Simulation summary

α-cristobalite SiO2 (101) with silanol number αOH = 4.9 nm⁻² (single silanols), C atom (in C6H20N4Ta; bonded to 3 H and N; one of 6 alike) of the adsorbed product of the step O-Ta(NMe2)4* + NH3 → O-Ta(NH2)(NMe2)3* + HNMe2 (earlier: Ta(NMe2)5 binds at O-H and loses NMe2 as HNMe2), coverage 0.61 × 10¹⁴ cm⁻² by HSE06 ΔSCF on r2SCAN+rVV10 geometries (remark: its lab check passed, but had no case like this; the product may have lower forms) → core-level C 1s binding energy (from the vacuum level of the adsorbate-free surface, calibrated to one measured line) 291.43 eV
hydroxylated monoclinic HfO2(-111), with 2.3 terminal OH and 2.3 bridging OH per nm², C atom (in C6H15O3Ti; bonded to H, O and 2 C; one of 2 alike) of the adsorbed product of the step O-Ti(OiPr)3* + H2O → O-Ti(OH)(OiPr)2* + iPrOH (earlier: Ti(OiPr)4 binds at O-H and loses OiPr as iPrOH), coverage 0.76 per nm² by PBEsol ΔSCF on r2SCAN+rVV10 geometries (remark: its lab check passed, but had no case like this; the product may have lower forms) → core-level C 1s binding energy (from the vacuum level of the adsorbate-free surface, calibrated to one measured line) 291.29 eV
bare Cu(111) surface, C atom (in CH3Al; bonded to 3 H and Al) of the adsorbed product of the step AlMe2* → AlMe* + Me* (earlier: AlMe3 monomer dissociates at its bond to Me), coverage 1.14 × 10¹⁴ cm⁻² by PBEsol ΔSCF on r2SCAN+rVV10 geometries (remark: its lab check passed, but had no case like this; the product may have lower forms; the hole is probably overscreened in this small cell) → core-level C 1s binding energy (from the Fermi level, calibrated to one measured line) 283.95 eV
bare Ru(0001), C atom (bonded to H and 2 C, and to Ru of the surface; one of 4 alike) of intact adsorbed HfCp2Cl2, coverage 0.99 per nm² by r2SCAN ΔSCF on r2SCAN+rVV10 geometries (remark: its lab check passed, but had no case like this; partly dissociated, with a bond stretched by over 18%) → core-level C 1s binding energy (from the Fermi level, calibrated to one measured line) 284.18 eV